Simulation summary

DFT-r2SCAN run on GeP4Si2 (Imma) finished: ΔE_f = 0.11 eV atom⁻¹
PET-OMat-S (machine-learned potential) run on AlAs3In5P3 (P3m1) finished: stiffness matrix element C44 = 26.41 GPa, Voigt-Reuss-Hill Poisson ratio ν_VRH = 0.272, Vickers hardness (empirical model) = 4.497 GPa, polycrystalline longitudinal sound velocity = 4.495 km/s, transverse wave speed c_T in a polycrystalline solid = 2.514 km/s, θ_D from elastic constants = 277.8 K